First-principles data

Q: What does HSE06 give for a platinum dopant on a manganese site (Pt_Mn) in H2MnPCO6 [C2/m, No. 12] (site fraction 1/4)?
A: The lattice constant a is 6.140 Å, the b-axis lattice constant is 15.11 Å, the c lattice constant is 5.513 Å, the mean dopant–neighbour distance over the 6 closest atoms is 2.282 Å and the atomic volume change ΔΩ/Ω0 is 1.303 %.

Q: What does PBEsol give for a strontium dopant on a lanthanum site (Sr_La) (next to 4 Al and 7 Ga) in Al1 Ga3 La3 [P-1, No. 2] (site fraction 1/12)?
A: The lattice constant a is 4.583 Å, the b-axis lattice constant is 5.998 Å, the c lattice constant is 13.80 Å, the mean dopant–neighbour distance over the 11 closest atoms is 3.292 Å and the atomic volume change ΔΩ/Ω0 is 1.121 %.

Task: estimate the r2SCAN result for Al2 Ga1 Ni9 [P4/mmm, No. 123].
Answer: lattice constant a 3.530 Å, c lattice constant 10.59 Å, mass density 8.202 g/cm3, ⟨dNN⟩ 2.493 Å and Ga–neighbour distance averaged over the 12 closest atoms 2.500 Å

Task: estimate the r2SCAN result for Li2Cu2TiS4 [I-42m].
Answer: lattice constant a 5.502 Å and c lattice constant 11.27 Å